DFT results

| Compound | System | Functional | Remark | Result |
|---|---|---|---|---|
| Pt* on Si-terminated PtSi(011) (b < a < c) pre-covered with 10.1 Si nm⁻² | 1.58 nm² cell | r2SCAN+rVV10//rev-vdW-DF2 | the same calculation in rev-vdW-DF2 missed its lab check on clean surfaces; the surface itself rearranges | formation energy relative to Pt(s) -1.33 eV; change in adsorbate binding energy from the clean surface (positive = weakened, negative = strengthened) -1.84 eV |
| As vacancy near the HfO2/In-terminated InAs(001) interface | 5.0 Å into the InAs from interface 1, the upper cation-terminated (001) face of InAs against HfO2, at a site bonded to 4 In, Fermi level at the VBM of InAs, against grey As | r²SCAN | one site in one model; not checked against measurements | defect formation energy in charge state +3 2.55 eV; defect formation energy in charge state +2 2.68 eV; defect formation energy in charge state +1 2.25 eV; defect formation energy in charge state 0 2.79 eV; defect formation energy in charge state -1 3.07 eV; defect formation energy in charge state -2 3.92 eV |
| oxygen interstitial close to the amorphous Al2O3/amorphous InGaZnO4 interface | 5.0 Å into the amorphous Al2O3 from interface 2, bonded to 2 Al + 1 O at charge 0, bonded to 3 Al at charge -2, Fermi level at the VBM of amorphous InGaZnO4, against O2 molecules | HSE06 | one site in one model; its depth differs with its charge; not checked against measurements | defect formation energy in charge state -2 5.04 eV |
| N_O near the a-Al2O3/a-InGa3Zn2O8 interface | 2.5 Å into the amorphous InGa3Zn2O8 from interface 1, at a site bonded to 2 Ga + 2 Zn, Fermi level at the VBM of amorphous InGa3Zn2O8, against N2 molecules and O2 molecules | HSE06 | one site in one model; not checked against measurements | defect formation energy in charge state 0 4.65 eV; defect formation energy in charge state -1 6.30 eV |
| SiHI2 adsorbed at 5.7 I nm⁻² precoverage on the Ni-terminated δ-Ni2Si(100) surface (axes b<a<c) | 1.05 nm² cell | RPBE//rev-vdW-DF2 | the same calculation in rev-vdW-DF2 missed its lab check on clean surfaces | formation energy E_f with respect to gaseous HI, SiH4 and H2 -0.62 eV |
| silicon vacancy (V_Si) in the vicinity of the Si(001)-Si4O5N2 interface | 3.4 Å into the Si from interface 1, at a site bonded to 4 Si, Fermi level at the VBM of Si, against Si | r²SCAN | one site in one model; a nearby site is lower; a lower state of another sort isn't counted; a broken-symmetry spin state; not checked against measurements | defect formation energy in charge state 0 4.13 eV |
| C interstitial (C_i) near the interface, nitrided SiO2 on 4H-SiC polar faces | 0.6 Å into the amorphous SiO2 from interface 2, the C face, (000-1), of 4H-SiC against nitrided SiO2, bonded to 1 C + 1 O at charge +2, bonded to 1 C + 1 O + 1 Si at charge -2, Fermi level at the VBM of 4H-SiC, against graphite | HSE06 | one site in one model; includes a wider rearrangement of the stack; the defect moves or rebonds away from this site; not checked against measurements | defect formation energy in charge state -1 5.40 eV; defect formation energy in charge state -2 9.66 eV |
| Zn_Si near the a-SiO2/a-InGaZnO4 interface | 5.7 Å into the amorphous SiO2 from interface 2, at a site bonded to 4 O, Fermi level at the VBM of amorphous InGaZnO4, against hcp Zn and Si | HISS | one site in one model; a hybrid's energy for a metal is a doubtful reference; not checked against measurements | defect formation energy in charge state 0 9.30 eV; defect formation energy in charge state -1 12.00 eV |
| amorphous Ga2O3 with one added water molecule (intact or forming two hydroxyl groups) | at a site beside a void where it rests at charge 0 as two hydroxyls, with O bonded to Ga at 1.89 Å, Ga at 2.10 Å, and O bonded to Ga at 1.87 Å, Ga at 1.90 Å, Fermi level at the conduction band minimum, against water vapour | HISS | a learned potential made the glass; not checked against measurements, and a related check on crystals missed; without dispersion; one site in one model; includes a lasting rearrangement of the glass | formation energy in charge state 0 -1.10 eV |
| MoP(PF3) adsorbed on Mo/N-terminated β-Mo2N(001) | - | rev-vdW-DF2 | this method missed its lab check | energy of formation from Mo(s), HF(g), PH3(g) and H2(g) -3.78 eV |
| CH3CCHC(CH2)O on Al/Cu-terminated η2-CuAl(001) (axis setting b < c < a) | - | optB88-vdW//rev-vdW-DF2 | the same calculation in rev-vdW-DF2 missed its lab check | formation energy E_f with respect to gaseous CH4, H2O and H2 3.59 eV |
| NH2 adsorbed on (211)-oriented iridium after prior adsorption of 1.6 C₅H₅ groups per nm² | 1.82 nm² cell | r2SCAN+rVV10//rev-vdW-DF2 | the same calculation in rev-vdW-DF2 missed its lab check on clean surfaces | ΔE_form (ref. NH3(g) and H2(g)) -1.23 eV |
| O vacancy near the HfO2/In-terminated InP(001) interface | 3.3 Å into the amorphous HfO2 from interface 1, the upper cation-terminated (001) face of InP against HfO2, at a site bonded to 4 Hf, Fermi level at the VBM of InP, against O2 molecules | HISS | one site in one model; not converged with the cell's size; a lower structure may be missing; not checked against measurements | defect formation energy in charge state +2 -0.81 eV |
| SiICH3 on the Si-terminated C49-TiSi2(021) surface (a < c < b) | - | r2SCAN+rVV10//rev-vdW-DF2 | the same calculation in rev-vdW-DF2 missed its lab check; some starts fell apart, so it may be short-lived | ΔE_form (ref. CH4(g), SiH4(g), HI(g), H2(g)) -1.48 eV |
| V_Ga near the Al2O3/In0.5Ga0.5As(001) interface with As termination | 2.4 Å into the In0.5Ga0.5As from interface 2, the lower As-terminated (001) face of In0.5Ga0.5As against Al2O3, at a site bonded to 4 As, Fermi level at the VBM of In0.5Ga0.5As, against α-Ga | r²SCAN | one site in one model; not converged with the cell's size; not checked against measurements | defect formation energy in charge state -2 3.73 eV; defect formation energy in charge state -3 4.27 eV |
| AlH(CH3) adsorbed on Al/Co-terminated CoAl(110) precovered with 6.6 CO per nm² | 0.91 nm² cell | r2SCAN+rVV10//rev-vdW-DF2 | the same calculation in rev-vdW-DF2 missed its lab check on clean surfaces; the slab's lower magnetic state isn't used | ΔEf vs. Al(s) and CH4(g) -1.33 eV; change in adsorbate binding energy from the clean surface (positive = weakened, negative = strengthened) 0.44 eV |